Relaxed structures from a DFT study of interstitial H at the (101) twin boundary in monoclinic HfO2

They can include metastable forms and reference structures, such as a clean host or a free molecule. Learned potentials proposed many of the starting structures, and made any amorphous part.

A periodic cell (1 H, 80 Hf and 160 O atoms, charge +1), relaxed in r2SCAN:
241
Lattice="5.1817 7.9432 0 -5.1817 7.9432 0 0 0 33.8204" pbc="T T T"
O -3.787 5.975 0.215
O 1.395 5.975 0.215
Hf -2.663 7.941 0.155
Hf 2.518 7.941 0.155
O -0.992 9.119 0.333
O 4.19 9.119 0.333
O -1.547 6.863 1.526
O 3.635 6.863 1.526
O 1.296 3.801 1.595
O 1.296 11.745 1.595
Hf -0.14 5.421 1.655
Hf -0.14 13.364 1.655
Hf 0.248 1.977 1.767
O -1.323 3.675 1.849
Hf 0.248 9.92 1.768
O -1.323 11.618 1.849
O -3.565 8.388 1.936
O 1.617 8.387 1.936
O 1.325 5.845 3.184
O -0.943 8.929 3.158
O 4.238 8.929 3.158
O 1.325 13.788 3.184
Hf -2.315 7.443 3.383
Hf 2.866 7.442 3.383
Hf 2.436 4.014 3.473
Hf 2.435 11.957 3.473
O 1.019 2.556 3.71
O -1.2 5.628 3.683
O 1.019 10.499 3.71
O -1.2 13.571 3.683
O -1.598 2.986 4.832
O -1.598 10.929 4.832
O -3.806 7.885 4.861
O 1.375 7.884 4.862
Hf -0.164 1.558 5.045
Hf -0.164 9.501 5.046
Hf 0.273 6.062 5.157
Hf 0.274 14.007 5.155
O 1.744 4.673 5.387
O -1.281 7.674 5.353
O 3.901 7.674 5.352
O 1.744 12.616 5.387
O -0.835 4.991 6.523
O -3.861 9.937 6.549
O -0.835 12.934 6.522
O 1.321 9.938 6.55
Hf -2.311 3.606 6.733
Hf -2.31 11.549 6.733
Hf -2.754 8.117 6.837
Hf 2.427 8.117 6.837
O -1.2 9.723 7.038
O 3.982 9.724 7.036
O -4.237 6.744 7.08
O 0.944 6.743 7.08
O 1.392 4.047 8.229
O -1.652 7.024 8.196
O 3.526 7.023 8.194
O 1.39 11.988 8.231
Hf -0.16 5.653 8.419
Hf -0.163 13.598 8.415
Hf 0.279 2.222 8.51
Hf 0.278 10.163 8.515
O -1.273 3.822 8.726
O -1.274 11.765 8.726
O -3.412 8.796 8.763
O 1.768 8.793 8.764
O -3.861 6.093 9.915
O 1.316 6.09 9.919
O -0.811 9.06 9.88
O 4.367 9.06 9.874
Hf -2.307 7.702 10.093
Hf 2.865 7.696 10.096
Hf -2.753 4.265 10.191
Hf 2.431 4.269 10.193
O 0.944 2.898 10.438
O -1.201 5.87 10.414
O 0.947 10.831 10.442
O -1.199 13.816 10.403
O -1.653 3.168 11.553
O 1.395 8.131 11.604
O -3.782 8.152 11.599
O -1.642 11.119 11.554
Hf -0.158 1.8 11.761
Hf -0.152 9.743 11.781
Hf 0.275 6.313 11.891
Hf 0.294 14.264 11.864
O 1.747 4.927 12.128
O -1.268 7.914 12.1
O 3.914 7.916 12.098
O 1.746 12.849 12.12
O -0.828 13.199 13.212
O 1.343 2.263 13.271
O -0.86 5.238 13.267
O 1.318 10.163 13.294
Hf -2.323 3.83 13.445
Hf -2.284 11.818 13.441
Hf -2.747 8.369 13.562
Hf 2.434 8.355 13.569
O -1.175 2.026 13.75
O -4.16 6.921 13.784
O 0.976 6.957 13.809
O -1.206 9.966 13.777
O 1.457 4.299 15.029
O 3.557 7.278 14.967
O -1.535 7.413 14.997
O 1.414 12.169 15.021
Hf -0.151 13.831 15.127
Hf 0.336 2.567 15.156
Hf -0.153 5.889 15.172
Hf 0.258 10.386 15.293
O -1.187 12.019 15.379
O -1.219 4.003 15.474
O -3.564 8.932 15.455
O 1.753 9.017 15.51
H -0.089 0.678 16.422
O -0.797 1.341 16.528
O -3.913 6.429 16.588
O 1.071 6.658 16.616
O -1.256 9.798 16.722
Hf 2.723 7.777 16.826
Hf -2.378 7.917 16.812
Hf -2.731 4.391 16.949
O -1.302 5.99 17.13
Hf -2.413 11.898 17.083
O -1.243 13.891 17.126
O 1.085 2.863 17.192
O 1.026 10.855 17.212
O -1.62 3.454 18.538
O 1.714 5.081 18.45
O -1.209 8.084 18.541
Hf 0.232 6.457 18.595
O 3.904 8.12 18.554
O -3.789 8.2 18.647
O 1.548 13.003 18.605
Hf 0.188 14.454 18.62
Hf -0.182 2.052 18.67
O 1.388 8.201 18.714
Hf -0.122 9.905 18.68
O -1.517 11.423 18.835
O 1.021 2.993 20.032
O -1.227 5.997 20.075
O 1.093 10.848 20.063
O -1.217 13.995 20.105
Hf -2.76 4.415 20.326
Hf 2.433 4.449 20.314
Hf -2.333 7.87 20.4
Hf 2.834 7.9 20.415
O -0.946 1.462 20.596
O 1.303 6.267 20.598
O -0.921 9.353 20.614
O -3.861 6.3 20.654
O -3.49 8.909 21.719
O -1.252 4 21.764
O 1.676 8.884 21.758
O -1.255 11.956 21.765
Hf 0.265 2.39 21.973
Hf 0.261 10.326 21.973
Hf -0.16 5.827 22.091
Hf -0.157 13.785 22.101
O 1.398 12.143 22.245
O 1.396 4.199 22.251
O -1.613 7.24 22.273
O 3.571 7.254 22.286
O -4.21 6.885 23.446
O 0.975 6.866 23.438
O -1.21 1.949 23.454
O -1.214 9.893 23.454
Hf -2.756 8.285 23.664
Hf 2.42 8.28 23.677
Hf -2.318 3.767 23.776
Hf -2.315 11.715 23.773
O 1.313 2.148 23.942
O -0.845 5.154 23.982
O 1.311 10.097 23.95
O -0.841 13.1 23.99
O 1.741 4.83 25.11
O -1.277 7.831 25.128
O 3.906 7.831 25.137
O 1.743 12.777 25.109
Hf -0.164 1.715 25.449
Hf 0.275 6.223 25.357
Hf -0.167 9.66 25.45
Hf 0.277 14.171 25.363
O 1.384 8.045 25.64
O -3.793 8.051 25.643
O -1.646 3.097 25.669
O -1.646 11.041 25.669
O 0.951 2.784 26.793
O -1.209 5.781 26.828
O 0.951 10.727 26.793
O -1.208 13.724 26.831
Hf 2.421 4.169 27.035
Hf 2.421 12.112 27.035
Hf -2.315 7.605 27.135
Hf 2.867 7.604 27.137
O -3.866 5.988 27.322
O 1.315 5.987 27.32
O -0.846 8.993 27.342
O 4.335 8.994 27.343
O -1.284 3.724 28.515
O -3.448 8.655 28.486
O 1.732 8.655 28.486
O -1.284 11.666 28.515
Hf 0.271 2.108 28.715
Hf 0.271 10.051 28.716
Hf -0.169 5.549 28.825
Hf -0.169 13.492 28.826
O 1.372 3.928 29.01
O -1.597 6.98 29.036
O 3.585 6.981 29.037
O 1.372 11.871 29.01
O -4.161 6.535 30.163
O 1.021 6.535 30.163
O -1.204 9.613 30.184
O 3.978 9.614 30.184
Hf -2.749 7.997 30.4
Hf 2.432 7.998 30.4
Hf -2.318 11.426 30.488
Hf 2.864 11.426 30.488
O -0.948 4.971 30.712
O -3.86 9.826 30.688
O 1.322 9.827 30.688
O -0.948 12.914 30.712
O 1.614 4.42 31.935
O 1.614 12.363 31.935
O -1.324 7.654 32.018
O 3.858 7.654 32.018
Hf 0.248 5.954 32.105
Hf 0.247 13.897 32.105
Hf -0.141 1.456 32.217
Hf -0.141 9.399 32.217
O -1.548 2.897 32.344
O -3.887 7.777 32.279
O 1.295 7.777 32.279
O -1.548 10.84 32.344
O -0.992 5.149 33.538
O -0.992 13.092 33.538
Hf 2.517 3.971 33.718
O -3.787 9.948 33.657
O 1.394 9.948 33.657
Hf 2.517 11.914 33.718

A periodic cell (1 H, 80 Hf and 160 O atoms, charge +1), relaxed in r2SCAN:
241
Lattice="5.1817 7.9432 0 -5.1817 7.9432 0 0 0 33.8204" pbc="T T T"
Hf -2.723 7.984 0.148
Hf 2.459 7.984 0.148
O -3.845 6.018 0.208
O 1.337 6.018 0.208
O -1.051 9.162 0.326
O 4.131 9.162 0.326
O -1.605 6.908 1.519
O 3.576 6.908 1.52
O 1.238 3.846 1.587
Hf -0.199 5.466 1.649
O 1.238 11.789 1.587
Hf -0.199 13.409 1.649
Hf 0.19 2.022 1.76
O -1.382 3.72 1.844
Hf 0.19 9.965 1.76
O -1.382 11.663 1.844
O -3.624 8.431 1.929
O 1.558 8.431 1.929
O 1.266 5.892 3.177
O -1.003 8.977 3.152
O 4.179 8.977 3.152
O 1.266 13.835 3.177
Hf -2.374 7.49 3.376
Hf 2.808 7.49 3.376
Hf 2.376 4.061 3.466
Hf 2.377 12.004 3.466
O 0.962 2.601 3.702
O -1.259 5.677 3.678
O 0.963 10.544 3.702
O -1.259 13.62 3.678
O -1.654 3.039 4.827
O -1.654 10.982 4.826
O -3.865 7.933 4.854
O 1.317 7.933 4.854
Hf -0.223 1.609 5.039
Hf -0.223 9.551 5.038
Hf 0.215 6.112 5.149
Hf 0.215 14.055 5.149
O -1.339 7.725 5.347
O 3.843 7.726 5.347
O 1.682 4.719 5.379
O 1.682 12.662 5.379
O 1.262 2.046 6.543
O -0.896 5.047 6.519
O 1.262 9.989 6.542
O -0.897 12.99 6.518
Hf -2.368 3.66 6.728
Hf -2.37 11.603 6.728
Hf -2.814 8.169 6.829
Hf 2.369 8.169 6.83
O -1.26 9.779 7.032
O 3.921 9.779 7.033
O -4.29 6.79 7.072
O 0.892 6.79 7.073
O 1.333 4.101 8.225
O -1.705 7.086 8.189
O 3.478 7.088 8.192
O 1.333 12.045 8.223
Hf -0.219 5.711 8.413
Hf -0.22 13.654 8.413
Hf 0.221 2.276 8.508
Hf 0.222 10.222 8.503
O -1.33 3.881 8.725
O -1.33 11.824 8.724
O -3.481 8.838 8.753
O 1.701 8.841 8.755
O -3.921 6.147 9.914
O 1.263 6.148 9.916
O -0.883 9.134 9.872
O 4.3 9.135 9.877
Hf -2.369 7.759 10.086
Hf 2.815 7.764 10.089
Hf -2.81 4.328 10.192
Hf 2.369 4.326 10.188
O 0.906 2.932 10.43
O -1.259 5.938 10.404
O 0.901 10.883 10.427
O -1.262 13.88 10.406
O -1.683 3.262 11.563
O -3.839 8.196 11.599
O 1.341 8.205 11.601
O -1.692 11.201 11.565
Hf -0.21 1.874 11.777
Hf -0.217 9.817 11.761
Hf 0.23 6.382 11.877
Hf 0.221 14.322 11.877
O 1.649 4.941 12.116
O -1.315 7.989 12.097
O 3.868 7.994 12.097
O 1.661 12.902 12.121
O -0.935 5.374 13.238
O -0.959 13.318 13.235
O 1.257 2.286 13.293
O 1.259 10.263 13.261
Hf -2.353 3.942 13.452
Hf -2.806 8.415 13.545
Hf -2.382 11.871 13.451
Hf 2.377 8.442 13.551
O -1.27 2.099 13.776
O 1.013 6.948 13.793
O -4.2 6.967 13.8
O -1.267 10.034 13.773
O -1.59 7.443 15.016
O 3.612 7.51 15.019
O 1.386 4.264 15.098
O 1.406 12.224 15.083
Hf -0.182 5.969 15.165
Hf 0.25 10.502 15.201
Hf -0.225 13.917 15.158
Hf 0.188 2.524 15.294
O -1.226 4.145 15.377
O 1.59 9.022 15.421
O -1.237 12.093 15.374
O -3.522 9.028 15.465
H -2.203 9.805 15.911
O -4.177 6.713 16.626
O 1.036 6.755 16.633
O -1.445 9.877 16.56
O 3.819 9.914 16.738
Hf -2.492 7.768 16.845
Hf 2.707 7.959 16.807
Hf -2.488 3.954 17.054
Hf 2.65 4.114 17.057
O -1.374 5.933 17.143
O 3.785 5.98 17.12
O 1.026 2.838 17.23
O 0.964 10.738 17.202
O 1.574 12.974 18.432
O 1.574 5.083 18.467
O 3.945 8.121 18.501
O -1.233 8.165 18.464
Hf 0.185 6.532 18.593
Hf 0.166 14.423 18.59
Hf -0.196 2.007 18.675
O -3.796 8.201 18.73
Hf -0.165 9.975 18.736
O -1.58 3.521 18.835
O 1.38 8.26 18.76
O -1.585 11.455 18.767
O 1.013 2.972 20.055
O -1.291 6.091 20.072
O 3.892 6.058 20.084
O 1.007 10.918 20.074
Hf -2.807 4.487 20.303
Hf 2.361 4.471 20.316
Hf -2.393 7.922 20.397
Hf 2.803 7.913 20.402
O -3.942 6.284 20.585
O 1.242 6.294 20.596
O -0.964 9.365 20.624
O 4.218 9.368 20.612
O -3.547 8.919 21.738
O 1.642 8.925 21.741
O -1.314 4.04 21.754
O -1.317 11.965 21.755
Hf 0.213 2.417 21.97
Hf 0.218 10.357 22
Hf -0.222 5.865 22.088
Hf -0.221 13.795 22.088
O 1.337 4.236 22.25
O -1.697 7.246 22.285
O 3.494 7.245 22.288
O 1.338 12.175 22.253
O -1.27 1.977 23.448
O -4.282 6.907 23.431
O 0.9 6.914 23.434
O -1.269 9.914 23.455
Hf -2.821 8.303 23.667
Hf 2.366 8.306 23.666
Hf -2.371 3.801 23.768
Hf -2.378 11.738 23.77
O 1.254 2.181 23.939
O 1.254 10.125 23.946
O -0.891 5.174 23.983
O -0.892 13.11 23.982
O 1.691 4.87 25.103
O -1.337 7.857 25.133
O 3.847 7.859 25.13
O 1.692 12.813 25.103
Hf -0.225 1.746 25.443
Hf 0.216 6.255 25.355
Hf -0.227 9.686 25.449
Hf 0.215 14.195 25.352
O -3.855 8.077 25.633
O 1.328 8.078 25.636
O -1.709 3.123 25.665
O -1.711 11.064 25.667
O 0.888 2.821 26.785
O -1.266 5.811 26.826
O 0.888 10.764 26.787
O -1.266 13.754 26.824
Hf 2.363 4.202 27.03
Hf 2.363 12.144 27.029
Hf -2.375 7.635 27.13
Hf 2.808 7.636 27.13
O -3.925 6.021 27.315
O 1.257 6.021 27.316
O -0.903 9.022 27.34
O 4.279 9.024 27.337
O -1.343 3.757 28.51
O -3.506 8.692 28.479
O 1.677 8.693 28.479
O -1.343 11.7 28.511
Hf 0.211 2.143 28.709
Hf 0.212 10.087 28.71
Hf -0.227 5.583 28.82
Hf -0.227 13.526 28.82
O 1.313 3.964 29.003
O -1.658 7.013 29.031
O 3.525 7.014 29.031
O 1.313 11.907 29.004
O -4.222 6.574 30.156
O 0.96 6.574 30.156
O -1.262 9.65 30.18
O 3.92 9.65 30.179
Hf -2.808 8.035 30.393
Hf 2.374 8.035 30.393
Hf -2.377 11.463 30.482
Hf 2.805 11.463 30.482
O -1.006 5.007 30.706
O -3.918 9.865 30.681
O 1.263 9.865 30.681
O -1.006 12.951 30.706
O 1.556 4.46 31.929
O 1.556 12.404 31.929
O -1.383 7.693 32.014
O 3.799 7.693 32.014
Hf 0.189 5.994 32.099
Hf 0.188 13.937 32.099
Hf -0.2 1.495 32.211
Hf -0.2 9.438 32.211
O -1.607 2.937 32.338
O -3.945 7.818 32.271
O 1.237 7.818 32.271
O -1.607 10.88 32.338
O -1.05 5.19 33.532
O -1.051 13.133 33.532
O 1.336 2.047 33.65
O 1.336 9.99 33.65
Hf 2.459 4.013 33.711
Hf 2.459 11.956 33.711

A periodic cell (1 H, 80 Hf and 160 O atoms, charge +1), relaxed in r2SCAN:
241
Lattice="5.1817 7.9432 0 -5.1817 7.9432 0 0 0 33.8204" pbc="T T T"
Hf -2.728 8.003 0.119
Hf 2.454 8.003 0.119
O -3.85 6.037 0.178
O 1.332 6.037 0.178
O -1.057 9.183 0.298
O 4.125 9.183 0.298
O -1.608 6.931 1.49
O 3.573 6.931 1.49
O 1.234 3.867 1.557
Hf -0.202 5.488 1.622
O 1.234 11.811 1.557
Hf -0.203 13.431 1.622
Hf 0.186 2.044 1.732
Hf 0.186 9.987 1.732
O -1.385 3.744 1.817
O -1.385 11.687 1.817
O -3.629 8.452 1.9
O 1.553 8.452 1.9
O 1.265 5.916 3.147
O -1.008 9.005 3.124
O 4.174 9.005 3.124
O 1.264 13.859 3.147
Hf -2.375 7.517 3.349
Hf 2.806 7.516 3.349
Hf 2.374 4.086 3.439
Hf 2.374 12.029 3.438
O -1.26 13.648 3.65
O 0.964 2.623 3.672
O -1.26 5.705 3.65
O 0.964 10.567 3.672
O -1.65 3.073 4.798
O -3.865 7.962 4.824
O 1.316 7.962 4.825
O -1.65 11.015 4.8
Hf -0.224 1.638 5.012
Hf -0.224 9.582 5.013
Hf 0.215 6.142 5.123
Hf 0.216 14.085 5.121
O 1.678 4.744 5.349
O -1.338 7.757 5.321
O 3.844 7.756 5.32
O 1.678 12.687 5.349
O 1.264 2.079 6.514
O -0.901 5.088 6.494
O 1.263 10.021 6.514
O -0.901 13.029 6.494
Hf -2.365 3.696 6.699
Hf -2.367 11.639 6.703
Hf -2.813 8.202 6.803
Hf 2.368 8.203 6.803
O -4.281 6.816 7.041
O 0.901 6.816 7.043
O -1.26 9.817 7.007
O 3.922 9.816 7.005
O 1.338 4.143 8.195
O -1.69 7.135 8.166
O 3.488 7.136 8.166
O 1.336 12.081 8.193
Hf -0.211 5.75 8.393
Hf -0.219 13.695 8.387
Hf 0.228 2.317 8.476
Hf 0.225 10.258 8.479
O -1.324 3.924 8.698
O -3.49 8.864 8.724
O 1.688 8.861 8.725
O -1.327 11.868 8.707
O 4.29 9.193 9.848
O -3.917 6.186 9.882
O 1.266 6.184 9.898
O -0.897 9.201 9.852
Hf -2.36 7.805 10.06
Hf 2.817 7.807 10.066
Hf -2.81 4.374 10.153
Hf 2.376 4.377 10.176
O 0.932 2.966 10.39
O -1.257 5.987 10.384
O 0.938 10.894 10.394
O -1.262 13.93 10.38
O -1.641 3.351 11.544
O -3.834 8.23 11.582
O 1.35 8.238 11.59
O -1.648 11.288 11.563
Hf -0.194 1.924 11.74
Hf -0.203 9.87 11.749
Hf 0.221 6.429 11.883
Hf 0.216 14.36 11.859
O 1.635 4.99 12.12
O 3.877 8.046 12.072
O -1.296 8.052 12.063
O 1.615 12.901 12.072
O 1.287 2.387 13.185
O -1.023 5.53 13.238
O 1.268 10.304 13.248
O -0.982 13.41 13.227
Hf -2.377 3.984 13.395
Hf -2.373 11.905 13.441
Hf -2.796 8.455 13.508
Hf 2.383 8.474 13.527
O -1.25 2.133 13.731
O -4.128 6.93 13.759
O 0.983 7.019 13.816
O -1.262 10.055 13.764
O 3.643 7.554 15.028
O 1.391 12.261 15.143
Hf -0.172 13.962 15.147
Hf 0.151 2.59 15.23
O -1.281 4.19 15.231
O 1.381 4.243 15.203
Hf -0.283 6.075 15.198
O -1.656 7.562 15.209
O -3.719 9.044 15.229
Hf 0.211 10.514 15.259
O -1.223 12.135 15.299
O 1.674 9.121 15.397
O -4.168 6.889 16.636
O 1.057 6.856 16.599
O -1.309 10.02 16.688
O -1.284 2.135 16.795
Hf 2.691 8.004 16.764
Hf -2.466 4.021 16.945
Hf -2.74 8.382 16.853
Hf -2.431 11.943 17.01
O -1.325 13.834 17.116
O -1.1 5.62 17.196
O 1.076 10.735 17.236
O 1.299 2.424 17.253
O 1.52 4.969 18.36
O -1.284 8.111 18.399
O 3.937 8.1 18.437
O 1.637 13.003 18.406
Hf 0.207 6.53 18.517
Hf 0.177 14.383 18.535
Hf -0.178 9.941 18.644
Hf -0.116 1.879 18.672
O 1.384 8.292 18.742
O -3.838 8.225 18.816
O -1.566 11.466 18.832
O -1.501 3.542 18.921
H -0.835 4.225 19.093
O 0.947 2.996 20.038
O -1.269 6.033 20.049
O 0.989 10.943 20.043
O 3.882 6.063 20.056
Hf 2.36 4.462 20.254
Hf -2.906 4.51 20.36
Hf -2.36 7.885 20.378
Hf 2.781 7.899 20.368
O 1.248 6.275 20.529
O -3.966 6.28 20.585
O -0.938 9.317 20.574
O 4.241 9.308 20.583
O -1.361 4.017 21.74
O -3.518 8.934 21.701
O 1.643 8.933 21.71
O -1.347 11.958 21.735
Hf 0.204 2.396 21.954
Hf 0.196 10.344 21.954
Hf -0.218 5.835 22.056
Hf -0.267 13.799 22.074
O 1.312 4.226 22.222
O -1.712 7.21 22.26
O 3.451 7.231 22.27
O 1.294 12.18 22.257
O -1.281 1.964 23.426
O -4.314 6.922 23.4
O 0.876 6.917 23.395
O -1.282 9.903 23.421
Hf -2.83 8.296 23.635
Hf 2.347 8.306 23.643
Hf -2.394 11.731 23.738
Hf -2.386 3.792 23.751
O 1.241 2.173 23.91
O 1.238 10.123 23.915
O -0.895 5.159 23.954
O -0.913 13.11 23.963
O 1.68 4.873 25.071
O -1.351 7.855 25.103
O 3.83 7.858 25.108
O 1.684 12.824 25.076
Hf 0.201 6.253 25.323
Hf 0.2 14.199 25.327
Hf -0.237 1.742 25.42
Hf -0.24 9.688 25.419
O -1.726 3.119 25.641
O -3.867 8.078 25.605
O 1.312 8.078 25.604
O -1.728 11.06 25.635
O 0.873 2.827 26.755
O -1.277 5.814 26.797
O 0.872 10.773 26.754
O -1.278 13.757 26.798
Hf 2.352 4.206 26.999
Hf 2.351 12.151 27.004
Hf -2.387 7.639 27.102
Hf 2.794 7.639 27.103
O 1.246 6.026 27.284
O -0.912 9.025 27.311
O 4.271 9.025 27.312
O 1.245 13.971 27.287
O -3.513 8.703 28.449
O 1.668 8.703 28.449
O -1.353 3.765 28.483
O -1.354 11.708 28.482
Hf 0.201 2.152 28.681
Hf 0.2 10.095 28.68
Hf -0.236 5.592 28.793
Hf -0.238 13.536 28.794
O 1.303 3.973 28.972
O -1.67 7.02 29.002
O 3.511 7.021 29.003
O 1.303 11.916 28.973
O -4.232 6.588 30.126
O 0.95 6.588 30.125
O -1.271 9.661 30.151
O 3.91 9.661 30.151
Hf -2.816 8.047 30.365
Hf 2.366 8.048 30.365
Hf -2.386 11.475 30.454
Hf 2.796 11.476 30.454
O 1.255 1.935 30.651
O -1.012 5.019 30.677
O 1.255 9.878 30.651
O -1.013 12.962 30.678
O 1.55 4.477 31.899
O 1.55 12.42 31.899
O -1.39 7.708 31.986
O 3.792 7.708 31.986
Hf 0.182 6.01 32.07
Hf 0.182 13.953 32.07
Hf -0.207 1.511 32.184
O -3.952 7.834 32.241
O 1.23 7.834 32.241
Hf -0.207 9.454 32.184
O -1.614 2.953 32.308
O -1.614 10.896 32.308
O -1.055 5.208 33.504
O -1.055 13.151 33.504
O 1.33 2.065 33.62
O 1.33 10.009 33.62
Hf 2.454 4.032 33.682
Hf 2.455 11.976 33.682

A periodic cell (80 Hf and 160 O atoms), relaxed in r2SCAN:
240
Lattice="5.1817 7.9432 0 -5.1817 7.9432 0 0 0 33.8204" pbc="T T T"
Hf -2.725 8.004 0.118
Hf 2.456 8.004 0.118
O -3.848 6.038 0.179
O 1.334 6.038 0.179
O -1.053 9.182 0.298
O 4.129 9.182 0.298
O -1.607 6.93 1.49
O 3.575 6.93 1.49
O 1.235 3.866 1.556
Hf -0.201 5.488 1.622
O 1.235 11.81 1.556
Hf -0.201 13.431 1.622
Hf 0.187 2.043 1.732
Hf 0.187 9.986 1.733
O -1.384 3.743 1.817
O -1.384 11.686 1.817
O -3.627 8.453 1.9
O 1.555 8.453 1.9
O 1.264 5.915 3.146
O -1.008 9.004 3.123
O 4.173 9.004 3.123
O 1.264 13.859 3.145
Hf 2.373 4.085 3.442
Hf -2.375 7.516 3.351
Hf 2.805 7.515 3.351
Hf 2.373 12.028 3.44
O -1.261 5.705 3.65
O -1.261 13.647 3.649
O 0.96 2.624 3.672
O 0.961 10.568 3.672
O -1.652 3.071 4.797
O -3.868 7.961 4.822
O 1.314 7.961 4.823
O -1.652 11.014 4.798
Hf -0.226 1.637 5.017
Hf -0.226 9.581 5.018
Hf 0.213 6.139 5.128
Hf 0.213 14.083 5.127
O 1.678 4.744 5.348
O -1.341 7.758 5.319
O 3.841 7.756 5.318
O 1.677 12.687 5.348
O 1.26 2.077 6.511
O -0.906 5.086 6.492
O 1.259 10.019 6.511
O -0.906 13.027 6.491
Hf -2.37 3.693 6.707
Hf -2.371 11.637 6.71
Hf -2.816 8.199 6.811
Hf 2.365 8.2 6.81
O -4.288 6.816 7.04
O 0.893 6.816 7.042
O -1.264 9.816 7.004
O 3.918 9.816 7.002
O 1.331 4.141 8.189
O -1.694 7.133 8.164
O 3.484 7.133 8.164
O 1.329 12.078 8.191
Hf -0.218 5.747 8.402
Hf -0.224 13.691 8.396
Hf 0.221 2.314 8.485
Hf 0.219 10.254 8.489
O -1.331 3.924 8.695
O -3.492 8.865 8.722
O 1.686 8.861 8.723
O -1.334 11.867 8.703
O -0.906 9.197 9.849
O 4.281 9.19 9.843
O -3.923 6.184 9.878
O 1.26 6.182 9.893
Hf -2.368 7.801 10.073
Hf 2.809 7.802 10.078
Hf -2.815 4.369 10.169
Hf 2.369 4.372 10.187
O 0.917 2.969 10.386
O -1.265 5.986 10.382
O 0.924 10.896 10.393
O -1.268 13.928 10.375
O -1.652 3.347 11.543
O -3.842 8.227 11.575
O 1.339 8.232 11.583
O -1.657 11.284 11.556
Hf -0.206 1.921 11.751
Hf -0.213 9.866 11.761
Hf 0.211 6.422 11.898
Hf 0.209 14.356 11.872
O 1.633 4.99 12.116
O 3.866 8.043 12.065
O -1.306 8.051 12.06
O 1.616 12.906 12.072
O 1.282 2.385 13.169
O -1.037 5.519 13.242
O 1.263 10.295 13.241
O -0.989 13.399 13.222
Hf -2.395 3.979 13.425
Hf -2.799 8.452 13.527
Hf 2.37 8.464 13.54
Hf -2.384 11.902 13.459
O -1.258 2.135 13.724
O -4.151 6.946 13.757
O 0.959 7.021 13.808
O -1.266 10.063 13.757
O 3.622 7.535 15.008
O 1.359 12.269 15.094
Hf 0.138 2.592 15.234
O 1.375 4.245 15.186
Hf -0.313 6.083 15.217
O -1.675 7.573 15.201
O -3.712 9.068 15.229
Hf -0.172 13.956 15.161
O -1.297 4.186 15.256
Hf 0.214 10.522 15.269
O -1.237 12.139 15.309
O 1.656 9.103 15.397
O 1.047 6.843 16.598
O -4.193 6.927 16.63
O -1.279 2.076 16.733
O -1.327 10.024 16.688
Hf 2.695 7.981 16.771
Hf -2.776 8.421 16.889
Hf -2.422 3.984 17.038
Hf -2.439 11.944 17.018
O 3.845 5.925 17.112
O -1.121 5.65 17.184
O 1.054 10.742 17.22
O 1.27 2.452 17.259
O 1.546 4.981 18.369
O -1.294 8.11 18.397
O 1.619 13.027 18.379
Hf 0.179 6.481 18.527
O 3.923 8.135 18.459
Hf 0.186 14.428 18.546
Hf -0.177 9.93 18.642
Hf -0.212 2.001 18.695
O 1.365 8.267 18.748
O -3.84 8.247 18.822
O -1.565 11.465 18.829
O -1.619 3.464 18.874
O 0.964 10.949 20.041
O 0.976 2.99 20.06
O -1.271 6.069 20.071
O 3.896 6.07 20.055
Hf -2.825 4.468 20.273
Hf 2.367 4.46 20.254
Hf -2.37 7.885 20.366
Hf 2.786 7.896 20.355
O 1.256 6.267 20.545
O -3.94 6.27 20.571
O -0.943 9.32 20.577
O 4.243 9.313 20.611
O -1.33 4.019 21.743
O -3.513 8.93 21.72
O 1.655 8.932 21.711
O -1.33 11.963 21.736
Hf 0.21 10.349 21.934
Hf 0.221 2.401 21.952
Hf -0.217 5.838 22.043
Hf -0.229 13.789 22.045
O 1.331 4.233 22.239
O 1.326 12.171 22.24
O -1.695 7.223 22.277
O 3.472 7.222 22.269
O -1.27 1.966 23.433
O -4.301 6.919 23.403
O 0.884 6.917 23.4
O -1.27 9.911 23.427
Hf -2.818 8.296 23.627
Hf 2.361 8.299 23.626
Hf -2.378 3.791 23.728
Hf -2.376 11.735 23.728
O 1.253 2.18 23.923
O 1.251 10.122 23.918
O -0.89 5.161 23.96
O -0.891 13.105 23.961
O 1.7 4.879 25.077
O -1.338 7.859 25.111
O 3.841 7.857 25.111
O 1.7 12.823 25.076
Hf 0.212 6.251 25.31
Hf 0.212 14.195 25.312
Hf -0.229 1.742 25.409
Hf -0.227 9.686 25.406
O -1.713 3.119 25.643
O -3.858 8.078 25.61
O 1.324 8.079 25.608
O -1.713 11.062 25.642
O 0.879 2.829 26.759
O -1.267 5.816 26.801
O 0.879 10.773 26.757
O -1.267 13.758 26.802
Hf 2.362 4.204 26.99
Hf 2.362 12.148 26.99
Hf -2.376 7.638 27.093
Hf 2.804 7.637 27.093
O -3.926 6.027 27.29
O 1.256 6.026 27.289
O -0.904 9.027 27.314
O 4.277 9.025 27.315
O -1.345 3.765 28.485
O -3.502 8.704 28.451
O 1.679 8.704 28.451
O -1.346 11.708 28.485
Hf 0.209 2.15 28.673
Hf 0.209 10.094 28.672
Hf -0.229 5.59 28.784
Hf -0.229 13.534 28.784
O 1.31 3.973 28.977
O -1.66 7.021 29.005
O 3.522 7.02 29.005
O 1.31 11.916 28.977
O -4.228 6.588 30.127
O 0.954 6.588 30.127
O -1.263 9.661 30.154
O 3.918 9.662 30.154
Hf -2.81 8.045 30.358
Hf 2.372 8.045 30.358
Hf -2.379 11.475 30.449
Hf 2.803 11.475 30.449
O 1.262 1.934 30.653
O -1.008 5.019 30.679
O 1.262 9.877 30.653
O -1.008 12.962 30.679
O 1.555 4.477 31.9
O 1.555 12.421 31.9
O -1.386 7.708 31.988
O 3.796 7.708 31.988
Hf 0.185 6.009 32.066
Hf 0.185 13.953 32.066
Hf -0.203 1.51 32.178
O -3.948 7.834 32.242
O 1.234 7.833 32.242
Hf -0.203 9.454 32.178
O -1.609 2.953 32.31
O -1.609 10.896 32.31
O -1.053 5.208 33.504
O -1.053 13.151 33.504
O 1.334 2.065 33.62
O 1.334 10.008 33.62
Hf 2.457 4.031 33.681
Hf 2.458 11.974 33.68
